DFT results

Task: estimate the DD-RSH-CAM result for a substitutional W impurity at the Nb site in ferroelectric LN.
Answer: maximum stable charge state, q$_{max}$ 1 e

Task: estimate the DD-RSH-CAM result for a substitutional vanadium impurity at the Al site in wurtzite aluminium nitride (remark: less sure for a partly filled d or f shell; this method missed its lab check).
Answer: ε(+1/+2) − E$_v$ 1.38 eV, E$_c$ − ε(+1/+2) 5.02 eV, ε(0/+1) − E$_v$ 2.38 eV, donor ionization energy (0/+1) 4.01 eV, acceptor ionization energy (-1/0) 5.21 eV and E$_c$ − ε(-1/0) 1.19 eV